Computed values

When the band of the symmetric C-H stretch of CH3 bonded to Si (2 modes per cell) at the reacting site after the step O-H* + SiMe3(OMe) → O-SiMe2(OMe)* + CH4 on alpha-cristobalite SiO<sub>2</sub> (101) surface carrying 4.9 × 10¹⁴ single silanols/cm² (slab model with a cell area of 1.6 nm²) is calculated with DFT (PBEsol) (remark: such values missed their lab check in r2SCAN+rVV10; the product may have lower forms), the harmonic wavenumber (intensity-weighted mean) is 2953 cm-1.
When the band of the C-C stretch of CH bonded to two C and Co (mixed with the bend of CH bonded to two C and Co; the higher in wavenumber of 2 such; 2 modes per cell) at the reacting site after the step CoCp(CO)2 → Co(C5H5)(CO)* + CO* on Mo(110) (clean) (slab model with a cell area of 1.1 nm²) is calculated with r2SCAN+rVV10 (remark: such values missed their lab check in r2SCAN+rVV10; the product may have lower forms), the harmonic wavenumber (intensity-weighted mean) is 1360 cm-1 and the harmonic wavenumber with D in place of H is 1336 cm-1.